First-principles data

Al$_4$CoRh$_2$Ru (#99) (-0.75% biaxial strain parallel to (001)) was studied in MACE-MPA-0 (machine-learned potential), where its strain energy equals 1.747 meV per atom and its mean in-plane stress σ$_∥$ (positive = tensile) equals -2.857 GPa.